Calculated properties

With PBE, we obtain for tetragonal CoNi3Si8 (P4/mmm) a cell length a of 3.834 angstrom, a c-axis lattice parameter of 10.78 angstrom, a density of 4.818 g/cm3, an average distance from each atom to its closest neighbor of 2.329 angstrom, a shortest center-to-vertex distance in the Co coordination polyhedron of 2.325 angstrom and a longest Co–X distance (X = first-shell neighbor) of 2.325 angstrom.
Calculations on Au3Cu3Sn2 (Amm2) (-4.5% uniaxial strain along [010], other dimensions held) with r2SCAN yield an average distance from each atom to its closest neighbor of 2.647 angstrom, a shortest center-to-vertex distance in the Sn coordination polyhedron of 2.716 angstrom and a longest Sn–X distance (X = first-shell neighbor) of 3.202 angstrom.